Calculated properties

| crystal | space group | system | method | result |
|---|---|---|---|---|
| Ti<sub>2</sub>CN | P-1, No. 2 | O-for-C substitution (site 1 of 2), 1 out of 6 | GGA-PBEsol | substitution energy -3.62 eV |
| BaPdSn3 | I4mm | - | HSE | theoretical band gap 0.00 eV |
| Ba<sub>2</sub>CaAu | P4/mmm, No. 123 | - | r²SCAN | lattice constant a 4.048 Å; lattice constant c 10.42 Å |
| LaNiRhSn<sub>2</sub> (100) surface | P4/nmm, No. 129 | 6.6 Å thick film | PET-OMat-S (machine-learned potential) | surface energy 1.01 J/m2 |
| ScHfSn (100) surface | P4/nmm, No. 129 | 12.5 Å thick film | GGA-PBEsol | work function 3.78 eV |
| AuCoO<sub>2</sub> (10-10) surface | R-3m, No. 166 | 8.3 Å thick film | r²SCAN | theoretical band gap 0.00 eV |
| SnGeSi2O8 | P-4 | H substituting for O (next to 1 Si), 1 in 16 | DSH | theoretical gap between filled and empty levels 4.091 eV; net spin moment of the cell 1 μB; largest spin moment on one atom 0.148 μB |
| melilite-type Sr<sub>2</sub>CuSi<sub>2</sub>O<sub>7</sub> | - | - | AM05 | largest spin moment on one atom 0.587 μB |